DFT results

## ScLuAl2O6 (P21/c)
DFT-r2SCAN results
calculated band gap: 3.70 eV